First-principles data

crystal	space group	system	method	remark	result
Ga2SSi	#122	antimony-for-silicon substitution, doped with 10% antimony	PBEsol+D3(BJ)	-	calculated widest DOS gap near the Fermi level EF 1.232 eV; calculated energy separation between the highest filled and lowest empty states 0.000 eV
BiBr6InRb2	#146	-	LAK	-	calculated widest DOS gap near the Fermi level EF 1.828 eV; calculated energy separation between the highest filled and lowest empty states 1.828 eV
InSbSe	Cm	-	GW (G0W0@r²SCAN)	-	calculated widest DOS gap near the Fermi level EF 1.711 eV; calculated energy separation between the highest filled and lowest empty states 1.711 eV
Ge6Se5Te	#8	neutral interstitial helium, 36 atoms per supercell	HSE06@PBE	-	calculated widest DOS gap near the Fermi level EF 0.758 eV; calculated energy separation between the highest filled and lowest empty states 0.758 eV
La4O9Sr3	#146	-	r²SCAN	-	calculated widest DOS gap near the Fermi level EF 3.530 eV; calculated energy separation between the highest filled and lowest empty states 3.530 eV
orthorhombic InO4V	-	zinc-for-vanadium substitution, 1/6 substitution	GGA-PBEsol	doubtful	calculated widest DOS gap near the Fermi level EF 2.464 eV
InN4ScY2	#12	neutral vacant scandium site (site 1 of 2), 32 atoms per supercell	HISS	-	calculated widest DOS gap near the Fermi level EF 0.466 eV; calculated energy separation between the highest filled and lowest empty states 0.000 eV; net magnetic moment of the simulation cell (spin only) 3 μB; largest atomic spin magnetic moment 0.511 μB
GaAlAsSb	P3m1	neutral Al-on-As antisite, 36-atom cell	PBEsol0	doubtful	calculated widest DOS gap near the Fermi level EF 0.633 eV; calculated energy separation between the highest filled and lowest empty states 0.633 eV
BiScSe3	#160	titanium-for-scandium substitution, doped with 14.3% titanium	HSE06+D3(BJ)	doubtful	calculated widest DOS gap near the Fermi level EF 1.643 eV
Al2O6SnZn	#146	neutral vacant oxygen site (site 1 of 2), 40 atoms per supercell	DSH	-	calculated widest DOS gap near the Fermi level EF 4.037 eV; calculated energy separation between the highest filled and lowest empty states 4.037 eV
Y2Sc4O9	Cm	-	HSE	-	calculated widest DOS gap near the Fermi level EF 5.313 eV; calculated energy separation between the highest filled and lowest empty states 5.313 eV
Cd5STe4	#8	selenium-for-tellurium substitution (site 4 of 4), 1/12 substitution	RS-DDH	-	calculated widest DOS gap near the Fermi level EF 1.282 eV; calculated energy separation between the highest filled and lowest empty states 1.282 eV
KNa4I5	Immm	Ca substituting for K, 1 in 5	HSE	-	calculated widest DOS gap near the Fermi level EF 4.435 eV; calculated energy separation between the highest filled and lowest empty states 0.000 eV
Al3As2P	#5	-	LC-ωPBE	-	calculated widest DOS gap near the Fermi level EF 6.448 eV; calculated energy separation between the highest filled and lowest empty states 6.448 eV
F6MoSr	#149	-	HSE	doubtful	calculated widest DOS gap near the Fermi level EF 2.277 eV
Cd8S5SeTe2	#25	-	HSEsol	-	calculated widest DOS gap near the Fermi level EF 1.266 eV; calculated energy separation between the highest filled and lowest empty states 1.266 eV